LAK on r2SCAN geometries run on amorphous In-Ga oxide (In:Ga = 1:1), O atom (bonded to 1 In and 2 Ga; 2.85 Å from the defect) at an O vacancy (charge 0; the missing O was bonded to 3 In and 1 Ga; nearest metals Ga at 1.6 Å, In at 2.1 Å, In at 2.6 Å, In at 2.6 Å and Ga at 3.6 Å) (remark: such values missed their lab check; a learned potential made the glass) finished: quadrupole coupling C_Q of ¹⁷O = 5.72 MHz
DFT (r2SCAN) run on an O vacancy near the interface of orthorhombic Hf0.5Zr0.5O2(100) on amorphous Al2O3, 0.1 Å into the orthorhombic Hf0.5Zr0.5O2 from interface 2, total charge +1, reaction: H in the O vacancy → the vacancy + H on a nearby anion (remark: one path at one site in one model; the reactants have a lower arrangement; the products have a lower arrangement; only H's modes are counted, with one too many at the saddle; not checked against measurements) finished: zero-point correction to the forward barrier (with hydrogen) = -0.022 eV, zero-point correction to the forward barrier (with deuterium) = -0.016 eV, zero-point correction to the reverse barrier (with hydrogen) = -0.124 eV, zero-point correction to the reverse barrier (with deuterium) = -0.088 eV, zero-point correction to the reaction energy (with hydrogen) = 0.101 eV, zero-point correction to the reaction energy (with deuterium) = 0.072 eV
binary-encounter-Bethe (BEB) theory on G0W0 levels//ωB97X-D3(BJ) run on gaseous AlI2, name: aluminium diiodide (remark: not checked against measurements) finished: total electron-impact ionization cross section at 70 eV = 14.2 Å², total electron-impact ionization cross section at 100 eV = 12.8 Å², total electron-impact ionization cross section at 200 eV = 9.03 Å², total electron-impact ionization cross section at 500 eV = 4.85 Å², total electron-impact ionization cross section at 1000 eV = 2.84 Å²
DFT (PBEsol) run on Rh (Fm-3m), randomly placed Mo atoms on Rh sites, 2.9 per 100 lattice sites finished: shortest distance from Mo to the nearest Mo = 2.80 Å, shortest distance from Mo to the nearest Rh = 2.59 Å, shortest distance from Rh to the nearest Rh = 2.63 Å
r2SCAN+rVV10 run on polar o-HfO2 with 6.25% of the cations replaced by La and 1.56% of the O sites left vacant as compensation, -3% biaxially strained (111) film, disorder represented by a single Hf30La2O63 SQS, concerted polarization flip, polar and spacer layers exchanging roles (remark: this method missed its lab check; real films switch at far lower fields) finished: intrinsic coercive field from the path's steepest slope (forward) = 8.1 MV/cm, intrinsic coercive field from the path's steepest slope (backward) = 7.5 MV/cm
hybrid DFT (HSE06) run on nitrogen substituting for oxygen together with added hydrogen near the amorphous SiO2/amorphous InGaZnO4 interface, a-InGaZnO4 side of interface 1, d = 3.0 Å (remark: one site in one model; includes a wider rearrangement of the stack; an unsure charge correction; its depth differs with its charge; not checked against measurements) finished: binding energy (positive if bound) relative to a free H atom (charge +4 before and after) = 3.16 eV
DFT (r2SCAN) run on InGaZnO4 (amorphous, quench rate = 3 K/ps), O atom (bonded to 2 In, 1 Ga and 1 Zn; 2.91 Å from the defect) at an O vacancy with one H 2.2 Å away (charge -1; as H on metal; the missing O was bonded to 2 Ga and 1 Zn; the metals nearest to the vacant site are Ga at 1.6 Å, Ga at 1.6 Å, Zn at 2.1 Å, Ga at 3.2 Å and Zn at 3.4 Å) (remark: not checked against measurements; a learned potential made the glass; metals trap two of the electrons, and in HSE06 such forms are almost never as stable as charge +1; without the cell's charged background, about 0.2 eV higher per unit of positive charge; with the core hole its sign may differ) finished: initial-state O 1s binding-energy shift (relative to its element's mean in the defect-free film) = 0.32 eV, initial-state O 1s binding-energy shift (relative to the same atom without the defect) = -0.16 eV
r2SCAN + one-dimensional multiphonon theory with HSE06 coupling run on zinc blende gallium arsenide, rhodium at an interstitial site (Rh_i), total spin moment of 1 μB in the 0 charge state and 0 μB in the -1 charge state (remark: one vibration describes it poorly; other routes probably dominate; such values missed their lab check badly, and real capture can be far faster) finished: direct multiphonon capture cross-section at 300 K (electron capture at charge 0) = 8e-23 cm²
r2SCAN with HSE06 band edges run on cubic ordered Ga0.875Al0.125As (F-43m), aluminum-site calcium (Ca_Al), alloy with an ordered atomic arrangement (remark: this method missed its lab check) finished: highest stable charge = 0.00 e, lowest stable charge = -1 e
harmonic transition-state theory on r2SCAN+rVV10//rev-vdW-DF2 run on reaction Al(CH3CH(CH2)CH3)3I* + ZrI3* → Al(CH3CH(CH2)CH3)2I* + Zr(CH3CH(CH2)CH3)I3* on Al-terminated D023-ZrAl3(110) (remark: the same calculation in rev-vdW-DF2 missed its lab check on barriers; an adsorbate has partly split) finished: log10 of the forward rate constant in s⁻¹ (200 °C, per site at unit coverages) = -1.3, log10 of the forward rate constant in s⁻¹ (300 °C, per site at unit coverages) = 0.9, log10 of the forward rate constant in s⁻¹ (400 °C, per site at unit coverages) = 2.4
ωB97M-V/SMD//B3LYP-D4 run on the fourth intermediate in the aqueous cleavage of the Si-O bond of SiF3-OAl(OH)2(H2O) (a cluster model of a silicate of Al) by HF with H3O⁺, 3 further explicit waters, etchant at 1 mol/L, its parts already together, associative path; at this point: adduct finished: Si-O Wiberg bond order (bond to the leaving group) = 0.44, intrinsic atomic orbital charge on the central Si = 1.97 e, intrinsic atomic orbital charge on the leaving O = -0.85 e
rev-vdW-DF2 run on reaction 2 Co(acac)3(g) + 11 Si2Cl6(g) → Co2Si(s) + 21 SiCl2(g) + 9 C2H2(g) + 12 CO(g) + 24 HCl(g), acac: acetylacetonate (remark: this method missed its lab check, putting depositions too far uphill) finished: electronic reaction energy = 88.12 eV, reaction free energy with each gas at 1 bar (200 °C) = 42.34 eV, reaction free energy with each gas at 1 bar (300 °C) = 33.99 eV, reaction free energy with each gas at 1 bar (400 °C) = 25.68 eV
optB88-vdW//rev-vdW-DF2 run on the reaction Cu(P(CH3)3)(Cp)* → Cu(P(CH3)3)* + (Cp)* on Al/Cu-terminated θ-CuAl2(101) (remark: this method puts whole depositions too far uphill; a bond is so stretched that an adsorbate may be little more than its pieces) finished: reaction energy (each species adsorbed separately) = -0.83 eV
RPBE//rev-vdW-DF2 run on reaction ZrCpCl3* + H* → ZrCpCl2* + HCl* on Si-terminated ZrSi2(021) (axes c < a < b) (remark: the barrier may be too low, as DFT didn't follow the whole path) finished: activation barrier from the separately adsorbed reactants = 1.59 eV
RPBE//rev-vdW-DF2 run on the reaction Si(CH3)3(N(C(CH3)(NCH3))(CH3))* → Me-amd* + Si(CH3)3* on Ni(111), Me-amd: N,N'-dimethylacetamidinate (remark: the reactant is unbound in this method, so this means little) finished: activation barrier from the adsorbed reactant = 1.04 eV
r2SCAN ΔSCF run on h-boron nitride, complex formed by a boron antisite on the nitrogen site and nitrogen-site carbon (B_N–C_N), at the measured lattice, charge -1, atom: B with 3 B at 1.57 to 1.60 Å, part of the defect (remark: such values missed their lab check, which had only other elements) finished: core-level B 1s binding-energy shift (relative to the perfect crystal) = -5.56 eV, initial-state part of the B 1s shift (relative to the perfect crystal) = -4.52 eV, final-state (screening) part of the B 1s shift (relative to the perfect crystal) = -1.04 eV
binary-encounter-Bethe (BEB) theory on G0W0 levels//ωB97X-D3(BJ) run on gaseous MoMe(CO)3, name: tricarbonyl(methyl)molybdenum (remark: not checked against measurements) finished: electron-impact ionization rate coefficient (Maxwellian electrons, kT = 2 eV) = 8.9e-16 m³/s, electron-impact ionization rate coefficient (Maxwellian electrons, kT = 3 eV) = 5.3e-15 m³/s, electron-impact ionization rate coefficient (Maxwellian electrons, kT = 5 eV) = 2.8e-14 m³/s, electron-impact ionization rate coefficient (Maxwellian electrons, kT = 10 eV) = 1.3e-13 m³/s
HSE06 on r2SCAN geometries run on amorphous 10:1:1 indium-gallium-zinc oxide, In atom (bonded to 5 O; 4.00 Å from the defect) at interstitial H (charge -1; as a hydroxyl; nearest metals In at 2.6 Å, In at 2.6 Å, In at 2.7 Å, In at 2.8 Å and In at 3.1 Å) (remark: such values missed their lab check, which had only other elements; a learned potential made the glass; it may ionize in a larger cell; metals trap two of the electrons, and in HSE06 such forms are almost never as stable as charge +1) finished: quadrupole coupling C_Q of ¹¹⁵In = 277 MHz
hybrid DFT (HSE06) run on diamond cubic Si (Fd-3m), Bi on Si's site next to interstitial N, in its lowest form at each charge finished: relaxation volume (charge +2, Fermi level at the valence band top) = 22.3 Å³, relaxation volume (charge +2, Fermi level at the conduction band bottom) = 16.6 Å³, slope of the formation energy with tensile biaxial strain in the (001) plane (charge +2, Fermi level at the valence band top, minimum over orientations) = -253 meV/%, slope of the formation energy with tensile biaxial strain in the (001) plane (charge +2, Fermi level at the valence band top, maximum over orientations) = -10 meV/%, slope of the formation energy with tensile strain under uniaxial stress along [110] (charge +2, Fermi level at the valence band top, minimum over orientations) = -140 meV/%, slope of the formation energy with tensile strain under uniaxial stress along [110] (charge +2, Fermi level at the valence band top, maximum over orientations) = 65 meV/%
HSE06 on r2SCAN geometries run on a-In-Zn-O (cation ratio In:Zn = 5:1), In atom (bonded to 5 O; 3.60 Å from the defect) at interstitial H (charge -1; as a hydroxyl; nearest metals Zn at 2.3 Å, Zn at 2.6 Å, In at 2.7 Å, In at 2.7 Å and In at 3.0 Å) (remark: such values missed their lab check, which had only other elements; a learned potential made the glass; it may ionize in a larger cell; metals trap two of the electrons, and in HSE06 such forms are almost never as stable as charge +1; includes a lasting rearrangement of the glass) finished: quadrupole coupling C_Q of ¹¹⁵In = 153 MHz
r2SCAN molecular dynamics run on hexagonal gallium nitride (P63mc), N primary knock-on atom (PKA), wurtzite phase, primary knock-on atom with 4 Ga nearest neighbors, 192-atom simulation cell, T = 0 K, initial velocity along [0.19 0.81 -1 0.17], 14° from the vector to a nearest neighbor, aimed 0.5 Å wide of the Ga atom 1.9 Å ahead, one 20.6 eV recoil event finished: distance of the struck atom from its site (at 2.67 fs) = 0.44 Å, distance of the struck atom from its site (at 4.02 fs) = 0.63 Å, distance of the struck atom from its site (at 5.44 fs) = 0.78 Å, distance of the struck atom from its site (at 8.08 fs) = 0.85 Å, distance of the struck atom from its site (at 11.95 fs) = 0.79 Å, distance of the struck atom from its site (at 17.55 fs) = 1.00 Å
DFT (r2SCAN) run on MoSi2 (C11b) (211) twin boundary with B on Si sites, solute on the Si site 1.2 Å away from the interface plane, boundary area of 0.85 nm² per solute atom (remark: not checked against measurements) finished: segregation energy from a substitutional site in bulk MoSi2 (negative if bound) = -0.46 eV
r2SCAN+rVV10//rev-vdW-DF2 run on elementary step Mo(CH2CHCHCH2)3* + * → Mo(CH2CHCHCH2)2* + CH2CHCHCH2* on Mo(110) (remark: this method puts whole depositions too far uphill) finished: reaction energy (each species adsorbed separately) = -0.51 eV
harmonic transition-state theory on RPBE//rev-vdW-DF2 run on surface reaction H2O(ads) + F(ads) → HF(ads) + OH(ads) on Ir(100) (remark: a lower minimum than the products' lies just after the saddle) finished: log10 of the backward rate constant in s⁻¹ (300 °C, per site at unit coverages) = 9.4
RPBE//r2SCAN+rVV10 run on (101)-oriented alpha-cristobalite SiO2 with a silanol number of 4.9 OH/nm2 (all single silanols), reaction O-H* + Al(OMe)3 → O-Al(OMe)2* + MeOH (first ligand exchange), periodic cell with a 1.63 nm² cross section (remark: r2SCAN+rVV10 missed its lab check on barriers) finished: activation barrier (from the adsorbed state) = 0.21 eV, transition-state energy (relative to the separated reactants) = -0.59 eV, reverse barrier (from the adsorbed products) = 0.90 eV, overall barrier (largest rise from any state to a later one, desorption included) = 0.61 eV
DFT (r2SCAN) run on C_Si–H complex near the interface between SiO2 and the polar faces of 4H-SiC, 3.8 Å into the 4H-SiC from its (000-1) carbon-face interface with SiO2 (interface 2) (remark: one site in one model; not checked against measurements) finished: binding energy (positive if bound) relative to interstitial H 7.0 Å into the 4H-SiC (Fermi level at the CBM of 4H-SiC) = 1.15 eV
DFT (r2SCAN) run on amorphous Ga-Zn oxide (Ga:Zn = 1:1), O atom (bonded to 1 Ga and 3 Zn; 2.56 Å from the defect) at interstitial H (charge -1; as H on metal; nearest metals Zn at 1.7 Å, Zn at 1.8 Å, Zn at 2.3 Å, Zn at 2.4 Å and Zn at 2.7 Å) (remark: such values missed their lab check; a learned potential made the glass; usually not the lowest form at this charge; includes a lasting rearrangement of the glass) finished: quadrupole coupling C_Q of ¹⁷O = 3.38 MHz, field-gradient asymmetry η = 0.47
ωB97M-V//r2SCAN+rVV10 run on AlN(0001) with F at three quarters of a monolayer relative to the top Al layer, reaction Al* + F* + Zn(C2H5)2(g) → Al(C2H5)* + ZnF(C2H5)(g) at a top Al atom (originally bonded to 3 N and 3 F), lateral cell area of 1.33 nm² (remark: not checked against measurements; the polar slab has an unscreened field) finished: reaction energy of the ligand's uptake = 0.53 eV
ωB97X-D3(BJ) run on gas-phase protolysis of the antimony complex Sb(N(CH3)2)3 by N2H4 to give Sb(N(CH3)2)2(NH2NH) + HN(CH3)2 finished: Sb-N distance (new bond in the first product) = 2.02 Å, Sb-N Mayer bond order (new bond in the first product) = 0.98, Hirshfeld charge on the Sb in the first product = 0.46 e, H-N distance (new bond in the second product) = 1.01 Å, H-N Mayer bond order (new bond in the second product) = 0.98
r2SCAN+rVV10 run on LaCl3 (bulk) (P63/m), etch reaction LaCl3(s) + iPrOH(g) → LaCl2(OiPr)(g) + HCl(g) finished: overall reaction energy per atom removed = 3.91 eV
rev-vdW-DF2 run on the reaction HCO* → CO* + H* on Hf/N-terminated HfN(100) (remark: this method missed its lab check; no saddle was found on the path) finished: energy of the proposed path's top above the adsorbed reactant = 0.78 eV
r2SCAN with HSE06 band edges run on cubic ordered Ga0.75Al0.25P (P-43m), boron at an interstitial site (B_i), alloy with an ordered atomic arrangement (remark: a lower state may be missing; a charge may not be stable; a further charge may be stable) finished: highest stable charge = 3 e